Simulation summary

P42/nmc tetragonal HfO2, Y on 6.25% of cation sites, compensating O vacancies on 1.56% of O sites, in-plane lattice fixed to the polar phase's (001) plane at -1% biaxial strain, most stable orientation of this phase, one Hf30Y2O63 special quasirandom structure
functional: r2SCAN+rVV10
effective coordination number of Y: 7.7
mean bond length of Y: 2.306 Å
effective coordination number of Hf: 6.6
mean bond length of Hf: 2.134 Å
effective coordination number of O: 3.4
mean bond length of O: 2.142 Å

Pca2_1 ZrO2:(Y,Ga) with 3.12% Y and 3.12% Ga on the cation sublattice and 1.56% charge-compensating V_O on the O sublattice, zero external stress, random alloy modelled by one Zr30YGaO63 SQS
functional: r2SCAN+rVV10
effective coordination number of Y: 6.8
mean bond length of Y: 2.266 Å
effective coordination number of Zr: 6.6
mean bond length of Zr: 2.143 Å
effective coordination number of Ga: 4.4
mean bond length of Ga: 1.936 Å

polar orthorhombic (Pca21) HfO2 with Y on 6.25% of the cation sites and Ta on 6.25% of the cation sites, (001) thin film under 0% biaxial strain, one quasirandom Hf28Y2Ta2O64 supercell
functional: r2SCAN+rVV10
effective coordination number of Y: 6.8
mean bond length of Y: 2.256 Å
effective coordination number of Hf: 6.8
mean bond length of Hf: 2.132 Å
effective coordination number of Ta: 6.6
mean bond length of Ta: 2.046 Å

monoclinic (P21/c) Hf0.5Zr0.5O2 with Y on 6.25% of the cation sites and compensating vacancies on 1.56% of the O sites, clamped to the polar phase's (001) plane at -1% biaxial strain, in its own lowest orientation, one quasi-random Hf15Zr15Y2O63 cell
functional: r2SCAN+rVV10
effective coordination number of Y: 6.8
mean bond length of Y: 2.253 Å
effective coordination number of Hf: 6.6
mean bond length of Hf: 2.113 Å
effective coordination number of Zr: 6.6
mean bond length of Zr: 2.127 Å

antipolar orthorhombic (Pbca) HfO2 with Y on 3.12% of the cation sites and Nb on 3.12% of the cation sites, stress-free, one quasi-random Hf30YNbO64 cell
functional: r2SCAN+rVV10
effective coordination number of Y: 6.9
mean bond length of Y: 2.259 Å
effective coordination number of Hf: 6.8
mean bond length of Hf: 2.134 Å
effective coordination number of Nb: 6.6
mean bond length of Nb: 2.050 Å

antipolar orthorhombic (Pbca) ZrO2 with Y on 6.25% of the cation sites, Ga on 6.25% of the cation sites and compensating vacancies on 3.12% of the O sites, stress-free, one quasi-random Zr28Y2Ga2O62 cell
functional: r2SCAN+rVV10
effective coordination number of Y: 6.7
mean bond length of Y: 2.283 Å
effective coordination number of Zr: 6.6
mean bond length of Zr: 2.141 Å
effective coordination number of Ga: 5.4
mean bond length of Ga: 1.990 Å

monoclinic P21/c HfO2 co-doped with Y (6.25%) and Nb (6.25%) on the cation sublattice, in-plane lattice fixed to the polar phase's (001) plane at +2% biaxial strain, most stable orientation of this phase, one Hf28Y2Nb2O64 special quasirandom structure
functional: r2SCAN+rVV10
effective coordination number of Y: 6.7
mean bond length of Y: 2.244 Å
effective coordination number of Hf: 6.7
mean bond length of Hf: 2.124 Å
effective coordination number of Nb: 6.3
mean bond length of Nb: 2.037 Å

monoclinic (P21/c) Hf0.5Zr0.5O2 with Al on 6.25% of the cation sites, Y on 6.25% of the cation sites and compensating vacancies on 3.12% of the O sites, stress-free, one quasi-random Hf14Zr14Al2Y2O62 cell
functional: r2SCAN+rVV10
effective coordination number of Y: 6.8
mean bond length of Y: 2.257 Å
effective coordination number of O: 3.3
mean bond length of O: 2.114 Å

(Y, Nb):HfO2, antipolar orthorhombic Pbca, Y/(all cations) = 12.5%, Nb/(all cations) = 12.5%, zero external stress, random alloy modelled by one Hf24Y4Nb4O64 SQS
functional: r2SCAN+rVV10
effective coordination number of Y: 6.8
mean bond length of Y: 2.254 Å
effective coordination number of Hf: 6.8
mean bond length of Hf: 2.135 Å
effective coordination number of Nb: 6.6
mean bond length of Nb: 2.047 Å

antipolar Pbca polymorph of HfO2 co-substituted with yttrium (12.5% of metal sites) and germanium (6.25% of metal sites) and compensated by oxygen vacancies (3.12% of oxygen sites), zero external stress, random alloy modelled by one Hf26Y4Ge2O62 SQS
functional: r2SCAN+rVV10
effective coordination number of Y: 7.0
mean bond length of Y: 2.276 Å
effective coordination number of Hf: 6.5
mean bond length of Hf: 2.125 Å
effective coordination number of Ge: 4.9
mean bond length of Ge: 1.859 Å

polar orthorhombic (Pca21) ZrO2 with Y on 6.25% of the cation sites and Nb on 6.25% of the cation sites, (001) film at +2% biaxial strain, one quasi-random Zr28Y2Nb2O64 cell
functional: r2SCAN+rVV10
effective coordination number of Y: 6.7
mean bond length of Y: 2.282 Å
effective coordination number of Zr: 6.5
mean bond length of Zr: 2.154 Å
effective coordination number of Nb: 5.9
mean bond length of Nb: 2.030 Å

monoclinic P21/c Hf0.5Zr0.5O2 co-doped with Y (3.12%) and Ta (3.12%) on the cation sublattice, zero external stress, random alloy modelled by one Hf15Zr15YTaO64 SQS
functional: r2SCAN+rVV10
effective coordination number of Y: 6.8
mean bond length of Y: 2.250 Å
effective coordination number of Hf: 6.7
mean bond length of Hf: 2.128 Å
effective coordination number of Zr: 6.7
mean bond length of Zr: 2.140 Å

antipolar Pbca polymorph of Hf0.5Zr0.5O2 co-substituted with yttrium (12.5% of metal sites) and cerium (6.25% of metal sites) and compensated by oxygen vacancies (3.12% of oxygen sites), zero external stress, random alloy modelled by one Hf13Zr13Y4Ce2O62 SQS
functional: r2SCAN+rVV10
effective coordination number of Y: 6.7
mean bond length of Y: 2.277 Å
effective coordination number of Hf: 6.7
mean bond length of Hf: 2.130 Å
effective coordination number of Zr: 6.6
mean bond length of Zr: 2.145 Å

Y-substituted m-phase ZrO2 (P21/c) with an Y cation fraction of 6.25% and a compensating O-vacancy fraction of 1.56%, in-plane lattice fixed to the polar phase's (001) plane at 0% biaxial strain, most stable orientation of this phase, one Zr30Y2O63 special quasirandom structure
functional: r2SCAN+rVV10
effective coordination number of Y: 6.8
mean bond length of Y: 2.267 Å
effective coordination number of Zr: 6.6
mean bond length of Zr: 2.136 Å
effective coordination number of O: 3.4
mean bond length of O: 2.142 Å

(Y, Nb):Hf0.5Zr0.5O2, antipolar orthorhombic Pbca, Y/(all cations) = 12.5%, Nb/(all cations) = 12.5%, zero external stress, random alloy modelled by one Hf12Zr12Y4Nb4O64 SQS
functional: r2SCAN+rVV10
effective coordination number of Y: 6.8
mean bond length of Y: 2.257 Å
effective coordination number of Hf: 6.8
mean bond length of Hf: 2.137 Å
effective coordination number of Zr: 6.8
mean bond length of Zr: 2.148 Å

polar orthorhombic (Pca21) ZrO2 with Y on 6.25% of the cation sites and F on 3.12% of the anion sites, stress-free, one quasi-random Zr30Y2O62F2 cell
functional: r2SCAN+rVV10
effective coordination number of Y: 6.9
mean bond length of Y: 2.255 Å
effective coordination number of Zr: 6.7
mean bond length of Zr: 2.147 Å
effective coordination number of O: 3.4
mean bond length of O: 2.149 Å